the Ba-Mg-Au compound BaMg3Au2 (P6/mmm, #191) was studied in r2SCAN, where its permittivity at 633 nm (ε1) equals -17 and its permittivity at 633 nm (ε2) equals 11.
chromium iron gallium nitride (CrFe2GaN) (C2/m, #12) was studied in r2SCAN, where its field gradient Vzz (Cr) equals -6.16 ×10²¹ V/m², its field gradient's asymmetry (Cr) equals 0.19, its quadrupole coupling size (Cr) equals 22.3 MHz, its highest NQR line (Cr) equals 11.2 MHz, its field gradient Vzz (Fe) equals -6.09 ×10²¹ V/m² and its field gradient's asymmetry (Fe) equals 0.79.
Ba2AgSn (Fm-3m) was studied in r2SCAN, where its wavelength (dip in reflectance) equals 640 nm and its reflectance (dip in reflectance) equals 41 %.
Within r2SCAN, Rh3PbH (Pm-3m) is found to have a states at Fermi level with spin-orbit coupling of 0.53 per eV per atom.
Within r2SCAN, the Sc-Pt-Ga compound Sc6Pt5Ga (P2/m, #10) is found to have a bulk modulus of 132 GPa.
Within r2SCAN+rVV10, RbAg2AsCl8 (P-1) is found to have an electrons per atom (filled shells, As 4p) of 2.3, an electrons per atom (filled shells, Cl 3p) of 5.4 and a band centre from the Fermi level (filled shells, Cl 3p) of -2.64 eV.
the Sr-La-Ir compound SrLa8Ir4 (C2/m, #12) was studied in r2SCAN, where its elastic constant (C44) equals 18.3 GPa, its elastic constant (C55) equals 6.3 GPa, its elastic constant (C66) equals 13.3 GPa, its elastic constant (C15) equals 2.2 GPa, its elastic constant (C25) equals 6.6 GPa and its elastic constant (C35) equals 2.5 GPa.
Within r2SCAN+U, barium uranium neptunium oxide (Ba3U2NpO9) (P-3m1, #164) is found to have a nearest neighbours (Np–O) of 2.22 Å, a nearest neighbours (U–O) of 2.23 Å and a nearest neighbours (Ba–O) of 3.13 Å.
C16H14F3NO3 (P-1, #2) was studied in r2SCAN+rVV10 shifted to the HSE06 gap, where its refractive index at long wavelengths equals 1.69, its electronic permittivity equals 2.85, its refractive index at 589 nm equals 1.72, its birefringence at long wavelengths equals 0.255, its birefringence at 589 nm equals 0.286 and its Abbe number equals 29.
the Ca-Y-Pt-Cu compound CaYPtCu (F-43m, #216) was studied in r2SCAN, where its reflectance (450 nm) equals 34 %, its reflectance (550 nm) equals 43 %, its reflectance (633 nm) equals 51 % and its reflectance (650 nm) equals 51 %.
Within r2SCAN+U, Mn2NbV3(PO4)6 (P1, #1) is found to have a largest spin moment within a sphere of 4.33 μB.
C6H4N6O8Pb3 (C2/c, #15) was studied in r2SCAN+rVV10, where its electrons per atom (filled shells, Pb 6s) equals 1.9, its band centre from the valence band top (filled shells, Pb 6s) equals -5.35 eV, its electrons per atom (filled shells, Pb 6p) equals 1.0, its band centre from the valence band top (filled shells, Pb 6p) equals -3.18 eV, its electrons per atom (filled shells, C 2p) equals 1.8 and its band centre from the valence band top (filled shells, C 2p) equals -6.91 eV.